First-principles data

## AuCu, (110) film, ca. 10 Å thick
DFT-PBE results
remark: doubtful
density of states within about 0.2 eV of the Fermi level: 0.298 states/eV per atom